1. ZrSnS₄ [P2/m, #10], freestanding sheet, 2L: r²SCAN+D3(BJ) ionization energy 6.92 eV
2. RuCoGeSi, slab cut parallel to the (100) plane, approximately 14 Å thick, indexed in the ordered unit cell, with Pd on the outermost Ge sites: GGA-PBE work function 4.39 eV